acid–base equilibrium [Cd(C₂H₃N₃)(H₂O)₅]²⁺ ⇌ H⁺ + [Cd(C₂H₂N₃)(H₂O)₅]⁺ in aqueous medium, ligand, in any protonation state: 1,2,4-triazole | PBE0-D3(BJ)/SMD//B3LYP-D4 with 12 explicit outer waters (remark: the same calculation in ωB97M-V/SMD missed its lab check; the method's mean absolute error on like measurements is 2.2 log units) | dissociation constant (pKa, 25 °C) 6.3
second transition state in the aqueous cleavage of the Si-H bond of Si(OSiH3)(SiH3)2-H (a cluster model of silicon's native oxide) by HF, 3 further explicit waters, etchant at 1 mol/L, associative path; at this point: Si-H breaks and H transfer | B3LYP-D4/C-PCM | silicon–hydrogen separation along the bond to the leaving group 1.815 Å | magnitude of the imaginary frequency ν‡ 635 cm-1